Q: What does PET-OMat-S (machine-learned potential) give for Ti2MnFeRu4 in I4/mmm?
A: The bulk modulus B is 204 GPa.

Task: estimate the DFT (PBEsol) result for Cd1 Pb3 Rh2 in Fmmm.
Answer: bulk modulus B 87 GPa

Task: estimate the DFT (PBEsol) result for Ga3 Sb1 Te2 in P-3m1.
Answer: bulk modulus B 60 GPa

Task: estimate the SOGGA result for Ca3MgN in Pm-3m.
Answer: bulk modulus B 45 GPa

Task: estimate the DFT-LDA result for Hf1 In1 Ir1 Mg1 in F-43m.
Answer: bulk modulus B 159 GPa

Task: estimate the DFT (PBEsol) result for ordered InP<sub>0.5</sub>Sb<sub>0.5</sub> in Pmc2<sub>1</sub>.
Answer: bulk modulus B 53 GPa

Q: What does HISS give for Mn1 Rh1 Si1 Ti1 in F-43m?
A: The bulk modulus B is 250 GPa.

Q: What does PET-OMAD-S (machine-learned potential) give for As4 Be2 Ca3 Cu2 in P-3m1?
A: The bulk modulus B is 69 GPa.

Q: What does DFT (PBEsol) give for Fe1 Zn2 Zr3 in P4/mmm?
A: The bulk modulus B is 127 GPa.

Task: estimate the MACE-MPA-0 (machine-learned potential) result for Hf2 Si4 Ti1 W1 in Pmm2 (remark: doubtful: it relaxed to a cell whose proportions differ from the given one's by over 8%).
Answer: bulk modulus B 133 GPa

Q: What does DFT-LDA give for P1 Pd1 Sr1 in I4<sub>1</sub>md?
A: The bulk modulus B is 93 GPa.

Q: What does PET-MAD-S 1.6 (machine-learned potential) give for ordered AlAs<sub>0.25</sub>Sb<sub>0.75</sub> in P-4m2?
A: The bulk modulus B is 54 GPa.

Q: What does HSE06 hybrid DFT give for Au1 Ir5 in P4/mmm?
A: The bulk modulus B is 323 GPa.

Task: estimate the PET-MAD-S 1.6 (machine-learned potential) result for Al2 Ga1 In1 P2 Sb2 in Pm.
Answer: bulk modulus B 59 GPa

Q: What does HSE06 hybrid DFT give for Pb1 Sn7 in P-43m?
A: The bulk modulus B is 41 GPa.

Task: estimate the Stillinger-Weber (force field) result for Cd5 Hg3 S5 Se3 in P3m1.
Answer: bulk modulus B 59 GPa

Q: What does DFT (PBEsol) give for Li1 Rb1 Te1 in P4/nmm?
A: The bulk modulus B is 20 GPa.

Task: estimate the DFT (PBEsol) result for In2Ga2BAs5 in I-4m2.
Answer: bulk modulus B 70 GPa

Task: estimate the DFT (PBEsol) result for Na2BeS2 in Ibam.
Answer: bulk modulus B 40 GPa

Q: What does DFT (PBEsol) give for Ca1 S3 Sn2 in I4/mmm?
A: The bulk modulus B is 61 GPa.

Task: estimate the PET-MAD-S 1.6 (machine-learned potential) result for Ag2 Ti1 in P4/nmm.
Answer: bulk modulus B 104 GPa

Task: estimate the DFT (PBEsol) result for HfSi2Ge3N8 in C2/m.
Answer: bulk modulus B 232 GPa

Task: estimate the PET-MAD-S 1.6 (machine-learned potential) result for Be1 Cd1 Se4 Zn2 in Cm.
Answer: bulk modulus B 59 GPa

Q: What does DFT (PBEsol) give for PtTe2 in Pa-3?
A: The bulk modulus B is 107 GPa.